Simulation summary

At the DFT-r2SCAN level, PdAuPb4 (space group I422) shows a density of 12.52 g/cm³, an energy above competing phases of 9 meV/atom, a cohesive energy of 3.26 eV/atom and a states at Fermi level of 0.42 per eV per atom.

At the DFT-r2SCAN level, GaZnAsS (space group R3m, rhombohedral) shows an electronic permittivity by r2SCAN of 7.95.

At the r²SCAN+rVV10 level, Bi2Sb2Te3Se3 (space group R3m, rhombohedral) shows a density of 6.86 g/cm³, an energy above competing phases of 2 meV/atom and a cohesive energy of 2.92 eV/atom.

According to DFT-HSE06, PtLi2O2 (space group Immm, orthorhombic) has a formation energy of -1.42 eV per atom.

According to r²SCAN with the coupling to phonons, Ni5CaSi2 (space group Immm, orthorhombic) has a Sommerfeld coefficient γ in r2SCAN, with any correction for spin-orbit coupling of 12.65 mJ/(mol K²).

According to Boltzmann equation in r²SCAN, FeTaO4 (iron(III) tantalate) (space group P2/c, monoclinic) (temperature: 300) (remark: without scattering by spins) has a mean lattice thermal conductivity at 300 K by the Boltzmann equation in r2SCAN of 7.88 W/(m K), a lattice thermal conductivity in its worst direction at 300 K by the Boltzmann equation in r2SCAN of 5.53 W/(m K) and a ratio of the best direction's lattice thermal conductivity to the worst's at 300 K by the Boltzmann equation in r2SCAN of 1.72.

At the DFT-HSE06 level, rhombohedral K2Sn2O3 (space group R-3m) shows a formation energy of -1.42 eV per atom.

At the r²SCAN+rVV10 level, Zr3Ba4S10 (space group P2_1/c, monoclinic) shows a volume of 26.1 Å³ per atom.